First-principles data

tetragonal BaZrO3 in I4/mcm, (100) slab, 6.0 Å slab
functional: GGA-PBE
theoretical smallest direct gap: 3.553 eV
experimental value: bulk BaZrO3 (cubic perovskite, Pm-3m): smallest direct gap = 5.3 eV (Γ-Γ)

W in Im-3m, Ti substituting for W, 1 in 32
functional: GGA-PBE
density of states within about 0.4 eV of the Fermi level: 0.441 states/eV per atom

hexagonal MgMn6Al3As3 in P-6m2
functional: GGA-PBE
formation energy: -0.20 eV per atom

TiRuO4 in Cmmm
functional: CHGNet 0.3.0 (machine-learned potential)
volume: 11.0 Å³ per atom

W2V2S5Te3 in Cm, neutral V vacancy (site 2 of 2), 24-atom cell, from the pure elements
functional: r²SCAN
remark: doubtful: it includes the strain energy of another functional's geometry
formation energy: 4.12 eV

cuprite (Cu2O), (111) slab, 4.9 Å slab
functional: GGA-PBEsol
electron affinity: 4.50 eV
experimental value: Cu2O (cuprite, Pn-3m): electron affinity = 3.1 eV (300 K, approximate)

monoclinic BAl3N4 in Cm
functional: HSE06@PBE
theoretical band gap: 5.62 eV

hexagonal HfTe2 in P63mc, 2D sheet, 1L nanosheet
functional: PBE+D3(BJ)
density of states within about 0.2 eV of the Fermi level: 0.290 states/eV per atom

orthorhombic ZnAg3 in Cmmm, neutral Zn on the Ag site (Zn_Ag) (next to 10 Ag and 2 Zn), calculated in a cell of 32 atoms
functional: GGA-PBE
mean outward shift of the defect site's first shell of neighbours: -0.022 Å
largest shift of a host atom: 0.038 Å

fcc Ni, substitutional Al dopant (Al_Ni), sublattice concentration 1/27
functional: MACE-MPA-0 (machine-learned potential)
substitution energy: -1.47 eV

rhombohedral ordered Hf0.5Ti0.5H2 in R-3m
functional: GGA-PBE
density of states within about 0.4 eV of the Fermi level: 0.389 states/eV per atom

FeB-type YNi in Pnma, (010) slab, 8.2 Å slab
functional: r²SCAN
density of states within about 0.2 eV of the Fermi level: 0.711 states/eV per atom

SrCaHf2O6 in I-42m
functional: GGA-PBE
mean electron effective mass: 0.82 electron masses

monoclinic BiSb3Te6 in Cm, neutral Te vacancy (V_Te) (next to 1 Bi and 2 Sb), calculated in a cell of 30 atoms
functional: PBE+rVV10L
remark: doubtful: the average over energy may be far from the value at the Fermi level itself, and can even change the other way
density of states within about 0.4 eV of the Fermi level: 0.186 states/eV per atom

rhombohedral YAgF4 in R-3m, substitutional Pb on the Y site (Pb_Y), sublattice concentration 1/4
functional: LDA
remark: doubtful: it includes the strain energy of another functional's geometry
substitution energy: 7.64 eV

VNbO4 in Imm2, (100) surface, 8.0 Å film
functional: GGA-PBE
net magnetic moment: 0.33 μB per atom

hexagonal HgZn2S3 in P63mc, neutral Hg on the S site (Hg_S) (next to 4 Zn), calculated in a cell of 36 atoms
functional: GGA-PBE
remark: doubtful
net spin moment of the cell: 0.122 μB
largest spin moment on one atom: 0.009 μB

monoclinic ordered InSe0.5S0.5 in Cm, neutral In vacancy (V_In) (site 1 of 6), 36-atom host supercell, chemical potentials taken from the elemental phases
functional: PBE+D3
remark: doubtful: it includes the strain energy of another functional's geometry
formation energy: 2.43 eV

rhombohedral MoSeTe in R3m
functional: LDA
mean electron effective mass: 0.55 electron masses

monoclinic KH2PO3S in Cm, neutral H vacancy (V_H), calculated in a cell of 32 atoms
functional: GGA-PBEsol
net spin moment of the cell: 1 μB
largest spin moment on one atom: 0.251 μB

1T-NiTe2 in P-3m1, (10-10) surface, 13.3 Å film
functional: GGA-PBEsol
mean distance to the nearest neighbour: 2.510 Å
distance between the film's outermost nuclei: 11.84 Å
shortest distance between two atoms: 2.487 Å

monoclinic ordered Ga0.2Al0.8P0.6As0.4 in Cm
functional: PBE0@PBE
theoretical widest gap near the Fermi level: 2.398 eV
theoretical gap between filled and empty levels: 2.398 eV

β-Ge3N4 in P63/m, neutral Ge vacancy, 28-atom cell, N-rich
functional: WC
remark: doubtful: it includes the strain energy of another functional's geometry
formation energy: 8.13 eV

trigonal Hf2Nb3WN6 in P3m1, substitutional vanadium on the W site, sublattice concentration 1/4
functional: GGA-PBE
lattice constant a: 3.008 Å
lattice constant c: 16.71 Å
mean distance from the doped site to its 6 nearest neighbours: 2.176 Å
change in volume per atom: -0.578 %